Computed values

A surface Cu atom (bonded to 8 Cu, and to N of the adsorbate; 0.1 Å above the adsorbate-free surface's top heavy atom) beside reacted N2O (split into N2 (on Cu) and O (on Cu)) on clean Cu(100) surface (surface coverage 0.99 nm⁻²) was studied in r2SCAN+rVV10 (remark: other products may be lower), where its shortest Cu-Cu bond distance equals 2.53 Å, its maximum Cu–Cu bond length equals 2.58 Å and its Cu(surface)-N(adsorbate) bond distance equals 1.96 Å.